formula; symmetry; system; functional; remark; result
hexagonal lanthana; -; aluminum at the lanthanum position (AlLa), ground-state structure at each charge state q; HSE06; "the supercell may bias an open shell's anisotropy; unreliable, as a carrier is only weakly bound; not checked against measurements"; "ΔEf (q = -1, EF = E_VBM) at a hydrostatic volume change ΔV/V0 = -1.5% -24 meV; ΔEf (q = -1, EF = E_VBM) at a hydrostatic volume change ΔV/V0 = +1.5% -4 meV; ΔE_form (-2% biaxial strain, (001) plane, q = -1, EF at VBM) -432 meV; ΔE_form (+2% biaxial strain, (001) plane, q = -1, EF at VBM) 163 meV; formation energy at -1% strain under [100] uniaxial stress relative to the unstrained crystal, charge state -1, energetically most favourable orientation, Fermi level at the valence band maximum -71 meV; formation energy at +1% strain under [100] uniaxial stress relative to the unstrained crystal, charge state -1, energetically most favourable orientation, Fermi level at the valence band maximum -5 meV"
C; Fd-3m; interstitial As, charge +1, 2 unpaired electrons, no free-carrier scattering, 1e20 defects/cm³; PBEsol (partly with r²SCAN force constants) + T-matrix and Boltzmann transport; "the same calculation in r2SCAN missed its lab check on dopants that give free carriers; leaves out scattering by the defect's spin or reorientation; from a small supercell, whose images affect the defect strongly"; "reduction in lattice thermal conductivity at 300 K 83 %; 1/κ_defective − 1/κ_pristine at 300 K 2.1 m K/kW"
gas-phase dissociative electron attachment e⁻ + InMe3(C2H4) → InMe3⁻ + C2H4; -; -; ωB97M-V//ωB97X-D3(BJ); not checked against measurements; 0 K thermochemical limit for the reaction 0.06 eV
alpha-quartz silica; -; phosphorus–vacancy complex (PSi–VO), total spin moment of 0 μB in the +1 charge state and 1 μB in the 0 charge state, with a metastable structure in the 0 charge state; r2SCAN; -; "total mass-weighted distortion ΔQ (+1/0) 5.94 amu^½ Å; maximum displacement of any atom between the q = +1 and q = 0 geometries 0.61 Å"
adsorbed iridium cluster of 3 atoms on clean TiN(100); -; prior to any reaction with the substrate; r²SCAN+rVV10; this method missed its lab check; energy of the heaped or upright form less the flat-lying form -0.21 eV
OsCl4⁻ + O dissociation channel of electron attachment to an isolated OsOCl4 molecule; -; -; ωB97M-V//ωB97X-D3(BJ); "not checked against measurements; far from the other functionals"; 0 K thermochemical limit for the reaction 0.25 eV
zinc-blende GaAs; F-43m; Ta on Ga's site, neutral, 2 unpaired electrons, 1e20 defects/cm³, 300 K, relaxation-time approximation; PBEsol (partly with r²SCAN force constants) + T-matrix and Boltzmann transport; "the same calculation in r2SCAN missed its lab check; leaves out scattering by the defect's spin or reorientation; from a small supercell, whose images affect the defect strongly"; "50% accumulation frequency of the lattice thermal conductivity 1.3 THz; MFP below which phonons contribute 50% of the lattice thermal conductivity 150 nm"
amorphous InGaZnO4; -; O atom (bonded to 1 Ga and 2 Zn at 1.82 to 1.98 Å), defect-free, quenched sample 5; r2SCAN; "such values missed their lab check; a learned potential made the glass"; "¹⁷O C_Q 5.23 MHz; EFG asymmetry parameter η 0.32"
bare Ru(0001); -; "reaction Ru(tmm)(CO)3 → Ru(tmm)(CO)2* + CO* (Ru(tmm)(CO)3 = tricarbonyl(trimethylenemethane)ruthenium) at a full inhibitor layer of trimethoxy(propyl)silane (bound by Si(nPr)(OMe)3 → SiC6H15O3* + ½ H2; 1.9 per nm²), less one molecule per cell,, 1.57 nm² cell"; r²SCAN+rVV10; other bonds change too; "shorter reacting Ru-C distance at the transition state 1.95 Å; longer reacting Ru-C distance at the transition state 2.12 Å; transition-state Ru–Ru distance between the reacting atoms 2.69 Å"
the coincidence interface of Al3Sc(111) with N-terminated wurtzite AlN(000-1); -; matched at 4:13 surface cells, rotated by 13.9°, AlN strained by 3.2% and 3.2%; PBEsol; "not checked against measurements; an idealized interface; a lower structure may exist; its electronic or magnetic state is unsure"; work of cleaving inside the Al3Sc, leaving its interfacial layer attached 2.13 J/m^2
the gas-phase dissociative electron attachment e⁻ + GeMeCl → GeCl + CH3⁻; -; -; ωB97M-V//ωB97X-D3(BJ); not checked against measurements; 0 K thermochemical limit for the reaction 2.66 eV
molybdenum disilicide (MoSi2); I4/mmm; C11b crystal stretched along [100] under a constant background P = −2 GPa, stress and strain given as increments from the hydrostatic state, all other stress increments relaxed to zero; r2SCAN; "not checked against measurements; approximate; only a few wavevectors were tested"; "Cauchy stress at the first lattice instability (soft-phonon type) 37.7 GPa; tensile ε_eng at instability onset 14.7 %"